zincblende GaAs (space group F-43m, No. 216), vacancy–boron complex ($\mathrm{V_{Ga}}$–$\mathrm{B_{Ga}}$), charge -1, spin 1, about Cs symmetry, nucleus: As with 4 Ga at 2.45 to 2.48 Å, 4.07 Å from the atom with the most spin, mean of 2 alike; HSE06; arsenic-75 quadrupolar coupling constant C$_Q$ 12.4 MHz; quadrupole asymmetry parameter 0.61; net unpaired spin inside the atomic Voronoi polyhedron 0.041 electrons; s-orbital spin population in the atom's PAW sphere 0.001 electrons; PAW-sphere p spin population of the atom 0.024 electrons